Computed values

- C on Si's site near the interface of SiO2 on the polar faces of 4H-SiC, 1.4 Å into the 4H-SiC from interface 2, the C face, (000-1), of 4H-SiC against SiO2: DFT (r2SCAN) (remark: one site in one model; one charge is only metastable; includes a wider rearrangement of the stack; the same calculation in HSE06 missed its lab check) E_t − E_v (0/-2), 4H-SiC 2.94 eV, E_t − E_v (-1/-2), 4H-SiC 2.89 eV